Calculated properties

r2SCAN+U run on Mn2FeCr3O8 [R-3m] finished: bulk modulus = 184 GPa